Simulation summary

Calculations on the etch step *TiF + HF(g) → *TiF-F + H (on 1 O) (HF splitting its H-F bond) on (001) face of fluorinated anatase TiO2 with a terminal F coverage of 4.7 per nm² (in-plane supercell area: 1.28 nm2) with r2SCAN+rVV10 yield a length of the new Ti-F bond in the product of 1.77 Å.